Task: estimate the HSE06, on r2SCAN+rVV10's cells result for vacancy-ordered double perovskite Cs<sub>2</sub>TeBr<sub>6</sub> (Fm-3m, no. 225).
Answer: pressure coefficient of the HSE06 band gap -157.6 meV per GPa

Q: What does HSE06, on r2SCAN's cells give for SnMgK<sub>2</sub> (Cmcm, no. 63)?
A: The pressure coefficient of the HSE06 band gap is 165.0 meV per GPa.

Q: What does HSE06, on r2SCAN's cells give for Cu<sub>3</sub>CsO<sub>2</sub> (P-3m1, no. 164)?
A: The pressure coefficient of the HSE06 band gap is -61.1 meV per GPa.

Q: What does HSE06, on r2SCAN+rVV10's cells give for ordered HgTe<sub>0.5</sub>S<sub>0.5</sub> (P3<sub>2</sub>21, no. 154)?
A: The pressure coefficient of the HSE06 band gap is -236.3 meV per GPa.

Q: What does HSE06, on r2SCAN+rVV10's cells give for PtNa<sub>2</sub>Cl<sub>6</sub> (Fm-3m, no. 225)?
A: The pressure coefficient of the HSE06 band gap is -83.3 meV per GPa.

Q: What does HSE06, on r2SCAN's cells give for CuK<sub>3</sub>Te<sub>2</sub> (R32, no. 155)?
A: The pressure coefficient of the HSE06 band gap is 162.8 meV per GPa.

Task: estimate the HSE06, on r2SCAN's cells result for Pb<sub>2</sub>Na<sub>2</sub>CsCl<sub>7</sub> (I4/mmm, no. 139).
Answer: pressure coefficient of the HSE06 band gap -147.7 meV per GPa and V(dE_g/dV) from HSE06 3.26 eV

Task: estimate the HSE06, on r2SCAN's cells result for IrAgRb<sub>2</sub>Br<sub>6</sub> (Fm-3m, no. 225).
Answer: pressure coefficient of the HSE06 band gap 1.9 meV per GPa

Task: estimate the HSE06, on r2SCAN+rVV10's cells result for CuKTe (P6<sub>3</sub>/mmc, no. 194).
Answer: pressure coefficient of the HSE06 band gap 119.2 meV per GPa

Q: What does HSE06, on r2SCAN+rVV10's cells give for vacancy-ordered double perovskite K2PdCl6 (Fm-3m)?
A: The pressure coefficient of the HSE06 band gap is -94.7 meV per GPa.

Q: What does HSE06, on r2SCAN+rVV10's cells give for OsCs<sub>2</sub>O<sub>4</sub>Br<sub>2</sub> (R3m, no. 160)?
A: The pressure coefficient of the HSE06 band gap is 86.9 meV per GPa.

Q: What does HSE06, on r2SCAN's cells give for Cs<sub>4</sub>K<sub>2</sub>O<sub>6</sub> (Immm, no. 71)?
A: The pressure coefficient of the HSE06 band gap is 111.3 meV per GPa.

Q: What does HSE06, on r2SCAN+rVV10's cells give for InAgRb<sub>2</sub>Cl<sub>6</sub> double perovskite?
A: The pressure coefficient of the HSE06 band gap is -35.8 meV per GPa.

Task: estimate the HSE06, on r2SCAN's cells result for AgNa<sub>2</sub>SbI<sub>6</sub> (R3, no. 146).
Answer: pressure coefficient of the HSE06 band gap 34.7 meV per GPa

Task: estimate the HSE06, on r2SCAN+rVV10's cells result for Ba<sub>4</sub>K<sub>2</sub>S<sub>5</sub> (P2/m, no. 10).
Answer: pressure coefficient of the HSE06 band gap -17.7 meV per GPa

Task: estimate the HSE06, on r2SCAN's cells result for RbMgBr3 (P4/mbm).
Answer: pressure coefficient of the HSE06 band gap 182.5 meV per GPa and V(dE_g/dV) from HSE06 -5.16 eV

Task: estimate the HSE06, on r2SCAN+rVV10's cells result for RbGeCl3 (Pm-3m).
Answer: pressure coefficient of the HSE06 band gap -214.0 meV per GPa

Task: estimate the HSE06, on r2SCAN's cells result for antifluorite Na<sub>2</sub>Te.
Answer: pressure coefficient of the HSE06 band gap 142.6 meV per GPa

Q: What does HSE06, on r2SCAN+rVV10's cells give for CdTlI<sub>3</sub> (R3c, no. 161)?
A: The pressure coefficient of the HSE06 band gap is 116.7 meV per GPa.

Task: estimate the HSE06, on r2SCAN's cells result for CaP3 (P-1).
Answer: pressure coefficient of the HSE06 band gap -75.2 meV per GPa

Task: estimate the HSE06, on r2SCAN+rVV10's cells result for OsY<sub>6</sub>I<sub>10</sub> (P-1, no. 2).
Answer: pressure coefficient of the HSE06 band gap -56.8 meV per GPa and V(dE_g/dV) from HSE06 1.17 eV

Task: estimate the HSE06, on r2SCAN's cells result for ZnYPO (R-3m, no. 166).
Answer: pressure coefficient of the HSE06 band gap 13.5 meV per GPa

Task: estimate the HSE06, on r2SCAN+rVV10's cells result for Cs<sub>2</sub>Se (Fm-3m, no. 225).
Answer: pressure coefficient of the HSE06 band gap 142.3 meV per GPa

Q: What does HSE06, on r2SCAN+rVV10's cells give for ScMgCsSe<sub>3</sub> (Cmcm, no. 63)?
A: The pressure coefficient of the HSE06 band gap is -16.5 meV per GPa and the V(dE_g/dV) from HSE06 is 0.46 eV.